Simulation summary

Crystal, Space group, Functional, Raman scattering efficiency of the strongest peak in the 1800–2800 cm⁻¹ range [10⁻⁹ per cm and steradian]
Cs2MnAlC6N6, Fm-3m, r²SCAN+rVV10, 775.3